1. ScVFe₂ [P4/mmm, tetragonal]: PET-OMat-S (machine-learned potential) volume 13.3 Å³/atom